Calculations on cyclo[C(CH2CH3)CH2CH2CH2CH]_ads → cyclo[C(CH2CH3)CH2CH2CHCH]_ads + H_ads at the Ni/Si-terminated NiSi(111) surface with rev-vdW-DF2 (remark: this method missed its lab check) yield an activation energy from the adsorbed reactant of 1.23 eV and a transition-state energy relative to the gas-phase reactant of -0.42 eV.

Calculations on NH* → H* + N* on Co(0001) with r2SCAN+rVV10//rev-vdW-DF2 (remark: the same calculation in rev-vdW-DF2 missed its lab check) yield an activation energy from the adsorbed reactant of 1.50 eV.

Calculations on CH3CH2CH2C* dissociation to CH3CH2CHC* + H* on the (110) face of the γ phase of TiAl, Al-terminated with optB88-vdW//rev-vdW-DF2 (remark: the same calculation in rev-vdW-DF2 missed its lab check) yield an activation energy from the adsorbed reactant of 0.94 eV.

With r2SCAN+rVV10//rev-vdW-DF2, we obtain for HCl(ads) → Cl(ads) + H(ads) on Rh(111) at 6.0 nm⁻² I precoverage (1.01 nm² of surface per periodic cell) (remark: the same calculation in rev-vdW-DF2 missed its lab check on clean surfaces' barriers; the slab's lower magnetic state isn't used) an activation energy from the adsorbed reactant of 0.08 eV and a reverse activation barrier from the separately adsorbed products of 0.88 eV.

Calculations on SiH3N(C(CH3)(NCH(CH3)2))(CH(CH3)2)* → iPr-amd* + SiH3* on the Si-terminated NiSi2(111) surface (iPr-amd: N,N'-diisopropylacetamidinate) with r2SCAN+rVV10//rev-vdW-DF2 (remark: the same calculation in rev-vdW-DF2 missed its lab check) yield an activation energy from the adsorbed reactant of 0.26 eV and a transition-state energy relative to the gas-phase reactant of -0.42 eV.

With optB88-vdW//rev-vdW-DF2, we obtain for the reaction Sc(MeCp)2* → Sc(MeCp)* + (MeCp)* on Al/Sc-terminated Al3Sc(111) (remark: the same calculation in rev-vdW-DF2 missed its lab check; DFT didn't follow the whole path) an activation energy from the adsorbed reactant of 0.54 eV.

Calculations on the reaction SiICH2CHCH2* → CH2CHCH2* + SiI* on Si-terminated MnP-type RhSi(011) (axes b < a < c) with RPBE//rev-vdW-DF2 yield an activation energy from the adsorbed reactant of 0.77 eV.

With RPBE//rev-vdW-DF2, we obtain for the surface reaction CH2CHC* → CHCHC* + H* on the Ni-terminated δ-Ni2Si(100) surface (axes b < a < c) an activation energy from the adsorbed reactant of 1.00 eV.

With optB88-vdW//rev-vdW-DF2, we obtain for the reaction Al(Me-amd)I* → AlI* + Me-amd* on Al-terminated θ-CuAl2(001) (Me-amd: N,N'-dimethylacetamidinate) (remark: the same calculation in rev-vdW-DF2 missed its lab check) an activation energy from the adsorbed reactant of 0.51 eV.

Calculations on surface decomposition of SiCl2CH2CHCH2* to SiClCH2CHCH2* + Cl* on the Si termination of CoSi2(111) with rev-vdW-DF2 (remark: this method missed its lab check) yield an activation energy from the adsorbed reactant of 0.43 eV.

With rev-vdW-DF2, we obtain for NH3* → NH2* + H* on Mo(110) already carrying 4.5 × 10¹⁴ N(CH3)2/cm² (1.12 nm² of surface per periodic cell) (remark: this method missed its lab check on clean surfaces' barriers; the layer rearranges into a higher form than its reference, and a lower one may exist; the barrier may be too high, as the path starts above the reactants' lowest state) an activation energy from the adsorbed reactant of 0.69 eV and a reverse activation barrier from the separately adsorbed products of 1.74 eV.

With r2SCAN+rVV10//rev-vdW-DF2, we obtain for the surface reaction CH3C(CH3)OH_ads → CH3C(CH3)O_ads + H_ads on single-crystal Cu(111) (remark: the same calculation in rev-vdW-DF2 missed its lab check) an activation energy from the adsorbed reactant of 0.59 eV.

With RPBE//rev-vdW-DF2, we obtain for the reaction RuO3* → RuO2* + O* on Ru(0001) precovered with 9.8 O per nm² (1.02 nm² cell) an activation energy from the adsorbed reactant of 0.38 eV, a reverse activation barrier from the separately adsorbed products of 0.84 eV and a coverage-induced shift of the transition-state energy from its clean-surface value, both relative to the gas phase of 1.82 eV.

Calculations on the reaction SiHCl* → SiCl* + H* on Ni(111) with optB88-vdW//rev-vdW-DF2 (remark: the same calculation in rev-vdW-DF2 missed its lab check; the saddle is mainly another motion than the bond's breaking) yield an activation energy from the adsorbed reactant of 0.08 eV.

Calculations on surface decomposition of CH3NCCH2* to CH2CNCH2* + H* on the Al termination of RuAl(100) with r2SCAN+rVV10//rev-vdW-DF2 (remark: the same calculation in rev-vdW-DF2 missed its lab check; the barrier may be too low, as DFT didn't follow the whole path) yield an activation energy from the adsorbed reactant of 1.20 eV and a transition-state energy relative to the gas-phase reactant of -1.28 eV.

Calculations on the surface reaction Al(C2H5)F_ads → Al(C2H5)_ads + F_ads on CoAl(110), Al/Co termination with RPBE//rev-vdW-DF2 yield an activation energy from the adsorbed reactant of 0.59 eV.